crystal, case, functional, remark, result
OH-terminated α-cristobalite SiO2(101) bearing 4.9 single Si–OH groups per square nanometer, "C atom (in a molecule with no bond to the surface; bonded to 3 H and N; one of 6 alike) of intact adsorbed ZrCp(NMe2)3, surface coverage 0.61 nm⁻²", HSE06 ΔSCF on r2SCAN+rVV10 geometries, "not checked against measurements; at best metastable, as a reacted form is lower", "C 1s XPS peak shift on the binding-energy scale, referenced to the C site bonded to 3 H and N in the gas-phase ZrCp(NMe2)3 precursor 0.08 eV"
"hydroxylated monoclinic HfO2(-111), with 2.3 terminal OH, 2.3 bridging OH and 2.3 H2O per nm²", "C atom (in C4H10AlO; bonded to H, O and 2 C) of the adsorbed product of the step O-H* + AlMe2(OiPr) → O-AlMe(OiPr)* + CH4, coverage 0.76 per nm²", PBEsol ΔSCF on r2SCAN+rVV10 geometries, not checked against measurements; the product may have lower forms, "C 1s CLS (zero at C attached to H, O and 2 C in gas-phase Me2AlOiPr) -0.54 eV"